[r2SCAN meta-GGA] BaAg3Sn in Imma: absorption of a small sphere in water (400 to 700 nm) = 26 μm²/μm³, absorption of a small sphere in water (700 to 1350 nm) = 5.6 μm²/μm³
[r2SCAN+rVV10] Bi2In2Pd3 in No. 166: absorption of a small sphere in water (400 to 700 nm) = 19 μm²/μm³, absorption of a small sphere in water (700 to 1350 nm) = 5.2 μm²/μm³
[r2SCAN meta-GGA] GaRuMnMg in No. 216: absorption of a small sphere in water (400 to 700 nm) = 17 μm²/μm³, absorption of a small sphere in water (700 to 1350 nm) = 5.7 μm²/μm³
[r2SCAN meta-GGA] SrYRh4 in F-43m: absorption of a small sphere in water (400 to 700 nm) = 16 μm²/μm³, absorption of a small sphere in water (700 to 1350 nm) = 2.7 μm²/μm³